Simulation summary

amorphous In-Zn mixed oxide with a molar In-to-Zn ratio of 2:1, O atom (bonded to 3 In and 1 Zn; 3.09 Å from the defect) at an O vacancy (charge +2; the missing O was bonded to 3 In; nearest metals In at 2.4 Å, In at 2.5 Å, Zn at 2.8 Å, In at 3.2 Å and In at 3.4 Å)
functional: LAK on r2SCAN geometries
remark: such values missed their lab check; a learned potential made the glass
nuclear quadrupole coupling constant C_Q of ¹⁷O: -2.98 MHz

amorphous Ga-Zn mixed oxide with a molar Ga-to-Zn ratio of 2:1, O atom (bonded to 3 Ga at 1.83 to 2.03 Å), defect-free, melt-quenched sample 7
functional: LAK on r2SCAN geometries
remark: such values missed their lab check; a learned potential made the glass
nuclear quadrupole coupling constant C_Q of ¹⁷O: 5.60 MHz

amorphous 2:3:1 indium-gallium-zinc oxide, O atom (bonded to 2 In and 1 Ga; 2.63 Å from the defect) at an O vacancy with one H 3.4 Å away (charge -1; as H on metal; the missing O was bonded to 2 In, 1 Ga and 1 Zn; the metals nearest to the vacant site are In at 1.5 Å, In at 1.8 Å, In at 2.6 Å, In at 2.8 Å and Ga at 3.4 Å)
functional: r2SCAN meta-GGA
remark: such values missed their lab check; a learned potential made the glass; metals trap two of the electrons, and in HSE06 such forms are almost never as stable as charge +1
nuclear quadrupole coupling constant C_Q of ¹⁷O: 4.08 MHz
quadrupolar asymmetry parameter η<sub>Q</sub>: 0.69

amorphous 1:3:6 indium-gallium-zinc oxide, O atom (bonded to 2 Ga and 1 Zn; 2.85 Å from the defect) at interstitial H (charge -1; as a hydroxyl; nearest metals Zn at 2.4 Å, Ga at 2.4 Å, Zn at 2.5 Å, Zn at 2.6 Å and Ga at 2.6 Å)
functional: HSE06 on r2SCAN geometries
remark: such values missed their lab check; a learned potential made the glass; metals trap two of the electrons, and in HSE06 such forms are almost never as stable as charge +1; includes a lasting rearrangement of the glass; the sign means little, as η is near 1
nuclear quadrupole coupling constant C_Q of ¹⁷O: -4.61 MHz